La-substituted InGaZnO₄ (R3m, 11.1% of the In sublattice, 1.4×10²¹ cm⁻³), separate Ga and Zn layers, neutral dopants (periodic supercell), pristine r2SCAN lattice, site symmetry Cs by r2SCAN (remark: not checked against measurements; the cell's shape limits the site symmetry) => mean nearest-neighbor distance of La 2.381 Å, shortest nearest-neighbor distance of La 2.369 Å, longest nearest-neighbor distance of La 2.391 Å, displacement of La from the lattice site 0.00 Å, mean nearest-neighbor distance of the replaced atom in the undoped host 2.188 Å